DFT results

1. zinc-blende GaAs in F-43m, Ti on Ga's site, charge -1, spin 1, about Td symmetry, nucleus: Ti with 4 As at 2.54 Å, part of the defect and with the most spin: r2SCAN on HSE06 geometries spin-up minus spin-down electron count in the atom's Voronoi cell 1.639 electrons